First-principles data

According to MACE-MPA-0+D3(BJ) (machine-learned potential), Hg<sub>2</sub>Cd<sub>4</sub>SeS<sub>5</sub> (P3m1) has a ΔH<sub>f</sub> of -0.50 eV per atom.
At the PBEsol level, cubic CaSiO3 perovskite (Pm-3m) shows a ΔH<sub>f</sub> of -2.91 eV per atom. In experiments on CaSiO3 (pseudowollastonite (α)), the formation enthalpy is -377.4 kcal/mol, or -3.273 eV/atom (298 K).
According to PET-MAD-S 1.6 (machine-learned potential), Nb<sub>2</sub>TaSi<sub>3</sub>C<sub>6</sub> (P3m1) has a ΔH<sub>f</sub> of -0.13 eV per atom.
According to PET-OMat-S (machine-learned potential), Zn<sub>2</sub>SnSe<sub>2</sub>Te (P3m1) (remark: doubtful: it includes the strain energy of another functional's geometry) has a ΔH<sub>f</sub> of -0.37 eV per atom.
At the PBE+D3(BJ) level, TiSSe (P3m1) shows a ΔH<sub>f</sub> of -1.28 eV per atom.
At the PBE level, Nb5Ge3 (I4/mcm) shows a ΔH<sub>f</sub> of -0.49 eV per atom.
According to MACE-MPA-0 (machine-learned potential), Bi<sub>2</sub>CdO<sub>6</sub> (P4<sub>2</sub>/mnm) has a ΔH<sub>f</sub> of -1.03 eV per atom.
According to PBE+U, Rh<sub>8</sub>FeMg<sub>3</sub>O<sub>16</sub> (Cm) has a ΔH<sub>f</sub> of -1.58 eV per atom.
At the PBEsol level, Pb2GeSi5 (Cm) shows a ΔH<sub>f</sub> of 0.29 eV per atom.
According to rev-vdW-DF2, ordered Mg<sub>0.75</sub>Zn<sub>0.25</sub>S (R-3m) has a ΔH<sub>f</sub> of -1.32 eV per atom.
According to SevenNet-0 (machine-learned potential), ordered Hf<sub>0.25</sub>Zr<sub>0.75</sub>O<sub>2</sub> (Amm2) has a ΔH<sub>f</sub> of -3.38 eV per atom.
At the r2SCAN level, Si<sub>2</sub>CGe (Pmn2<sub>1</sub>) shows a ΔH<sub>f</sub> of 0.15 eV per atom.
At the PBEsol level, InGa4AlP6 (R3) shows a ΔH<sub>f</sub> of -0.39 eV per atom.
At the SevenNet-l3i5 (machine-learned potential) level, PtCo<sub>4</sub>Fe<sub>5</sub> (P4/mmm) shows a ΔH<sub>f</sub> of -0.12 eV per atom.
According to PBEsol, Fe<sub>2</sub>Mo<sub>2</sub>N (P4/mmm) has a ΔH<sub>f</sub> of -0.10 eV per atom.
According to PET-MAD-S 1.6 (machine-learned potential), CaTlScN2 (R3m) has a ΔH<sub>f</sub> of -0.96 eV per atom.
According to PBEsol, Ga<sub>2</sub>InLi<sub>2</sub>As (P3m1) has a ΔH<sub>f</sub> of -0.25 eV per atom.
According to PBE, In<sub>5</sub>NP<sub>3</sub>As (P1) (atomic ordering with P1 symmetry) has a ΔH<sub>f</sub> of -0.10 eV per atom.
According to vdW-DF, WTiO<sub>5</sub> (Amm2) (remark: doubtful: it includes the strain energy of another functional's geometry) has a ΔH<sub>f</sub> of -2.61 eV per atom.
According to MACE-MPA-0 (machine-learned potential), ZrTiCrN<sub>3</sub> (P3m1) has a ΔH<sub>f</sub> of -1.29 eV per atom.
According to PBEsol, Ga<sub>2</sub>Cr<sub>3</sub>V<sub>3</sub> (Pmm2) (remark: doubtful: it includes the strain energy of another functional's geometry) has a ΔH<sub>f</sub> of -0.13 eV per atom.
According to RPBE, Bi<sub>2</sub>Ag<sub>2</sub>KCs<sub>3</sub> (Pm) (remark: doubtful: it includes the strain energy of another functional's geometry) has a ΔH<sub>f</sub> of -0.32 eV per atom.
According to PET-OMAD-S (machine-learned potential), Al<sub>2</sub>In<sub>3</sub>BN<sub>6</sub> (P3m1) has a ΔH<sub>f</sub> of -0.37 eV per atom.
According to PBE, MnTm<sub>2</sub>Si<sub>3</sub> (P6<sub>3</sub>/mmc) has a ΔH<sub>f</sub> of -0.59 eV per atom.
At the PBE+D3(BJ) level, LaBi<sub>2</sub>CuSe<sub>5</sub> (P3m1) shows a ΔH<sub>f</sub> of -0.70 eV per atom.
At the LAK level, rutile HfO2 (P42/mnm) (remark: doubtful: it includes the strain energy of another functional's geometry) shows a ΔH<sub>f</sub> of -3.94 eV per atom. Measurements on HfO2 (phase not stated) find a formation enthalpy of -1113.7 kJ/mol.
According to PBE, Al<sub>2</sub>BiLaO<sub>6</sub> (R32) has a ΔH<sub>f</sub> of -2.65 eV per atom.
According to PBEsol, Sn<sub>3</sub>ZrS<sub>8</sub> (R-3m) has a ΔH<sub>f</sub> of -0.68 eV per atom.
According to r2SCAN, Sn2Ge3Pb3 (P3m1) has a ΔH<sub>f</sub> of 0.23 eV per atom.
According to MACE-MPA-0 (machine-learned potential), Zr<sub>2</sub>Ba<sub>2</sub>Se<sub>3</sub>Te<sub>3</sub> (P-6m2) has a ΔH<sub>f</sub> of -1.39 eV per atom.
According to MACE-MPA-0 (machine-learned potential), Cd<sub>2</sub>SrSi<sub>2</sub> (P-3m1) has a ΔH<sub>f</sub> of -0.03 eV per atom.
According to PBE, OsMg<sub>4</sub>N<sub>4</sub> (P-43m) (remark: doubtful: it includes the strain energy of another functional's geometry) has a ΔH<sub>f</sub> of 0.30 eV per atom.